According to AM05, ordered Ta2.5Nb0.5Si (space group P-4m2, no. 115) has an energy of formation of -0.35 eV per atom.
At the r²SCAN level, MgK2H3F (space group Immm, no. 71) (+1% (001) biaxial strain) shows a longest distance from K to its first shell of neighbours of 2.873 Å and a strain normal to the (001) plane of -0.615 %.
At the MGGAC level, TlPbGaH6 (space group P3m1) shows a hole mass (harmonic mean over directions) of 0.885 m_e.
According to mBEEF, Al2CaC2 (space group P-3m1, no. 164) has a volume of 13.0 Å³ per atom.
According to HSE06, TlAgGeCl6 (space group P312, no. 149) has an elastic constant C13 of 9.70 GPa, an elastic constant C33 of 15.26 GPa, an elastic constant C44 of 5.48 GPa, a Poisson's ratio (Hill average) of 0.367, a longitudinal speed of sound in a polycrystal of 2.397 km/s and a transverse speed of sound in a polycrystal of 1.098 km/s.
According to PBEsol, HfTi2C2N (space group P3m1) has a volume of 10.5 Å³ per atom.
According to rVV10, Au2P2Se3S (space group Cm, no. 8) has an energy of formation of -0.02 eV per atom.
According to HSE06, AuZr6P2 (space group P-62m, no. 189) has a density of states within about 0.2 eV of the Fermi level of 0.508 states/eV per atom.